At the DD-PBE0 on HSE06 geometries level, a niobium dopant on a hafnium site complexed with an yttrium dopant on a hafnium site in baddeleyite-type HfO2 (charge -1, spin 1/2, about C1 symmetry, nucleus: O with 1 Nb at 2.02 Å and 2 Hf at 2.07 to 2.12 Å, 2.02 Å from the atom with the most spin) shows a ¹⁷O Fermi contact term of 3.48 MHz, an axial component of the ¹⁷O hyperfine tensor, (A∥ − A_iso)/2 of -3.75 MHz and a spin-up minus spin-down electron count in the atom's Voronoi cell of 0.032 electrons.
At the PBEsol on HSE06 geometries level, a ruthenium dopant on a zirconium site in monoclinic ZrO2 (charge -3, spin 1/2, about C1 symmetry, nucleus: O with 1 Ru at 2.06 Å and 3 Zr at 2.10 to 2.22 Å, 2.06 Å from the atom with the most spin) (remark: this charge is never the stable one) shows a ¹⁷O Fermi contact term of -7.39 MHz, an axial component of the ¹⁷O hyperfine tensor, (A∥ − A_iso)/2 of -7.63 MHz, a quadrupolar coupling constant χ of oxygen-17 of -2.77 MHz and a spin-up minus spin-down electron count in the atom's Voronoi cell of 0.049 electrons.